Simulation summary

gaseous CoCp(py)⁺, quartet, cation of: (cyclopentadienyl)(pyridine)cobalt by r2SCAN-D4//ωB97X-D3(BJ) (remark: the doublet is spin-contaminated, so the true gap may differ much) -> doublet-state electronic energy with respect to the quartet state 0.24 eV